Computed values

1. RuCuAl2 [No. 67]: PBEsol average volume per atom 13.1 Å^3/atom
2. AuBiOTe [No. 67]: MACE-MPA-0 (machine-learned potential) ΔHf -0.61 eV per atom